Si_In in fluorite-type In2Pt (1-in-16 replacement) was studied in r²SCAN+SOC, where its density of states within about 0.4 eV of the Fermi level equals 0.400 states/eV per atom.

Within r²SCAN+SOC, Ga2IrBa in P6_3/mmc, #194 is found to have a density of states within about 0.4 eV of the Fermi level of 0.620 states/eV per atom.

Within r²SCAN-L, Se_Te in Nb5Te4 in I4/m, #87 (1-in-12 replacement) is found to have a density of states within about 0.4 eV of the Fermi level of 0.641 states/eV per atom.

Within DFT (PBEsol), Nb substituting for Co in Co3Si in P63/mmc (1 in 18) is found to have a density of states within about 0.4 eV of the Fermi level of 1.230 states/eV per atom.

Within r2SCAN meta-GGA, Ta substituting for Sc in ScPt2Si2 in P4/nmm (1 in 8) is found to have a density of states within about 0.4 eV of the Fermi level of 0.366 states/eV per atom.

Within rev-vdW-DF2, Ti3Mo2Pt in P4/mmm is found to have a density of states within about 0.4 eV of the Fermi level of 0.990 states/eV per atom.

Nb_Si in Heusler Co2MnSi (1-in-8 replacement) was studied in DFT-LDA, where its density of states within about 0.4 eV of the Fermi level equals 0.567 states/eV per atom, its spin polarisation near the Fermi level equals 12.57 %, its net spin moment of the cell equals 40.8 μB and its largest spin moment on one atom equals 3.091 μB.

Within DFT (PBEsol), In2Ni6AuAg in Cm, #8 is found to have a density of states within about 0.4 eV of the Fermi level of 1.060 states/eV per atom and an energy of mixing from AgNi3In and AuNi3In in the P-1 structure of -3.292 meV/atom.

Au_Fe in PtRh6Fe in P4/mmm, #123 (1-in-4 replacement) was studied in BLYP, where its density of states within about 0.4 eV of the Fermi level equals 1.344 states/eV per atom, its spin polarisation near the Fermi level equals 2.95 %, its net spin moment of the cell equals 3.008 μB and its largest spin moment on one atom equals 2.758 μB.

V_Pd^{×} (site 3 of 5) in ZnPd14Nb in P4/mmm, #123 (32-site supercell) was studied in optB88-vdW, where its density of states within about 0.4 eV of the Fermi level equals 1.015 states/eV per atom.

Within r2SCAN meta-GGA, In_Mg in Zn2AuY4Mg in R-3m, #166 (1-in-4 replacement) is found to have a density of states within about 0.4 eV of the Fermi level of 0.677 states/eV per atom.

Ru_Ti^{×} (next to 1 Al, 8 Ru and 5 Ti) in Al3Ru8Ti5 in P2/m, #10 (32-site supercell) was studied in optB88-vdW, where its density of states within about 0.4 eV of the Fermi level equals 0.524 states/eV per atom.